When Ag2ZnGeSe2Te2 (C2) is calculated with HSE12, the calculated smallest direct gap is 0.859 eV.